Task: estimate the DFT (r2SCAN) result for orthorhombic Al3In2P3Sb2 (Imm2, #44).
Answer: harmonic average of the effective mass of holes over crystal directions 0.296 mₑ and energy relative to the composition-weighted average of In5P3Sb2 and Al5P3Sb2 in their Imm2 forms 6.626 meV/atom

Task: estimate the hybrid DFT (HSE06) result for I substituting for Se (site 1 of 3) in Be2Zn5S4Se3 (R3m) (1 in 9).
Answer: substitution energy 3.17 eV

Task: estimate the DFT-PBEsol result for a neutral Te vacancy in hexagonal HfZrCTe (P63mc, #186) (32-atom cell).
Answer: density of electronic states g(E) within roughly 0.4 eV on either side of the Fermi level 0.320 states/eV per atom

Task: estimate the r2SCAN+rVV10 result for Hf substituting for Sb (next to 6 Te) in GeSb4STe6 (P-3m1) (1 in 12) (remark: doubtful).
Answer: substitution energy -1.45 eV

Task: estimate the hybrid DFT (HSE06) result for a neutral C vacancy (next to 1 Si and 3 Ti) in WTiSi3C5 (P3m1) (40-atom cell, from the pure elements) (remark: doubtful: it includes the strain energy of another functional's geometry).
Answer: defect formation enthalpy ΔHf 1.62 eV

Q: What does DFT (LDA) give for Mo substituting for V in Nb2VAu2 (I4/mmm) (1 in 5) (remark: doubtful: it includes the strain energy of another functional's geometry)?
A: The substitution energy is -0.25 eV.

Q: What does DFT-PBEsol give for neutral Pt on the Ge site in orthorhombic Ti3Pt3Ge2Si (Imm2, #44) (36-atom cell) (remark: doubtful: the moment doesn't fit the electron count, so bands are partly filled on this k-mesh)?
A: The calculated largest energy gap near the Fermi level is 0.448 eV and the calculated energy separation between the highest filled and lowest empty states is 0.000 eV.

Task: estimate the hybrid DFT (HSE06) result for the (100) facet of orthorhombic Sr2Cu2Zn (Immm, #71) (8.5 Å film).
Answer: density of electronic states g(E) within roughly 0.2 eV on either side of the Fermi level 0.524 states/eV per atom

Task: estimate the DFT-PBEsol result for the (100) facet of tetragonal BaCu2GaS4 (I-42m, #121) (15.8 Å film) (remark: doubtful: the cell's symmetry or starting geometry may have kept it from a lower structure).
Answer: density of electronic states g(E) within roughly 0.2 eV on either side of the Fermi level 0.584 states/eV per atom

Task: estimate the r2SCANh result for Sc replacing Ca in rock salt calcium oxide (12.5% Sc) (remark: doubtful).
Answer: total spin magnetic moment of the cell 0.333 μ_B and largest local magnetic moment (spin contribution) 0.127 μ_B

Task: estimate the DFT-PBEsol result for neutral In on the Sc site (site 3 of 3) in monoclinic Sc3InAl4N8 (Cm, #8) (32-atom cell, from the pure elements).
Answer: defect formation enthalpy ΔHf 4.92 eV

Q: What does SevenNet-0 (machine-learned potential) give for the (110) facet of cubic MgPtNiAl (F-43m, #216) (17.0 Å film)?
A: The γ_surf is 1.12 J/m^2.

Task: estimate the r2SCAN+rVV10 result for the (100) facet of β-RbCrCl3 (C2/m, #12) (18.0 Å film) (remark: not the ground state).
Answer: ionization potential (IP) 3.76 eV

Task: estimate the DFT (r2SCAN) result for neutral Co on the Ti site (site 1 of 3) in monoclinic Ti5Co6Ni (C2/m, #12) (24-atom cell).
Answer: avg. 1NN radial relaxation around the defect (+ outward, − inward) -0.041 angstrom and max. displacement of host atoms 0.097 angstrom

Task: estimate the TASK result for the (11-20) facet of rhombohedral CsLaSTe (R3m, #160) (11.2 Å film).
Answer: ionization potential (IP) 3.92 eV

Q: What does DFT-PBEsol give for Na replacing Si in tetragonal dihafnium silicide (Hf2Si) (I4/mcm, #140) (1 in 8)?
A: The substitution energy is 5.61 eV.

Task: estimate the hybrid DFT (HSE06) result for the (100) facet of monoclinic Pd5Se (C2/m, #12) (7.7 Å film) (remark: doubtful: it includes the strain energy of another functional's geometry).
Answer: γ_surf 0.70 J/m^2

Task: estimate the DFT (LDA) result for the (100) facet of O'3-sodium nickel oxide (5.0 Å film).
Answer: ionization potential (IP) 6.79 eV

Task: estimate the hybrid DFT (HSE06) result for the (110) facet of monoclinic In3Se4 (C2/m, #12) (3.8 Å film) (remark: doubtful: a missing or small moment may come from starting with too little spin, or none).
Answer: density of electronic states g(E) within roughly 0.2 eV on either side of the Fermi level 0.793 states/eV per atom

Q: What does r2SCANh give for W replacing Cu in chalcostibite copper antimony disulfide (1 in 8) (remark: doubtful: the k-points may have missed a band edge, or a crossing of bands)?
A: The calculated largest energy gap near the Fermi level is 0.207 eV and the calculated energy separation between the highest filled and lowest empty states is 0.207 eV.
When undoped CuSbS2 (Pnma) is measured, the band gap is 1.5 eV (approximate).

Q: What does DFT-PBEsol give for the (110) facet of tetragonal FeZn2 (I4/mmm, #139) (9.1 Å film)?
A: The density of electronic states g(E) within roughly 0.2 eV on either side of the Fermi level is 0.562 states/eV per atom and the largest local magnetic moment (spin contribution) is 2.381 μ_B.

Task: estimate the DFT-PBEsol result for tetragonal La4PdPt7Ag2Ga6 (I-42m, #121).
Answer: crystallographic density Dx 11.47 g/cm³, mean distance to the closest neighbouring atom 2.655 angstrom, average distance from Pd to its 4 nearest neighbors 2.510 angstrom and average distance from Pt to its 4 nearest neighbors 2.595 angstrom

Q: What does r2SCAN+D3(BJ) give for anti-bixbyite magnesium nitride?
A: The formation energy is -0.98 eV atom⁻¹.
In experiments on it, the formation enthalpy is -110.24 kcal/mol, or -0.9561 eV/atom (298.15 K).

Q: What does hybrid DFT (HSE06) give for Au replacing Mg in periclase (magnesium oxide) (1 in 16)?
A: The calculated energy separation between the highest filled and lowest empty states is 2.167 eV, the total spin magnetic moment of the cell is 1 μ_B and the largest local magnetic moment (spin contribution) is 0.541 μ_B.